Calculated properties

initially bare Mo(110), then modified (added N: 3.6 per nm²), recoil ejection of Mo from the surface, kick along the outward normal to the Mo atom, which has 10 Mo-Mo and 1 Mo-N bonds to the surface and lies 1.08 Å below the highest atom, 0.84 nm² cell at 0 K; r2SCAN molecular dynamics (remark: not checked against measurements); outward kinetic energy of the emitted molybdenum atom far from the surface, estimated for a recoil of 11.49 eV 0.21 eV; outward kinetic energy of the emitted molybdenum atom far from the surface, estimated for a recoil of 12.55 eV 1.77 eV